Computed values

## Ca2In2O5 (Ima2), -0.5% biaxial strain in the (001) plane
DFT (PBE) results
E(ε) − E(0): 0.429 meV/atom
mean in-plane stress (negative in compression): -1.033 GPa

## Y4Sb2Se3 (P-43m)
DFT (PBE) results
formation energy from the elements: -1.01 eV atom⁻¹

## Sn3Sb2 (Pn-3m)
DFT (PBEsol) results
ρ_calc: 5.669 g/cm3
average distance from each atom to its closest neighbor: 3.055 Å
lattice parameter a: 7.056 Å
average Sn-site bond length (4 nearest neighbors): 3.055 Å

## BaPbOS (R3m), -2% uniaxial strain along [0001]
RPBE results
E(ε) − E(0): 1.776 meV/atom
uniaxial stress (+ tensile, − compressive): -1.105 GPa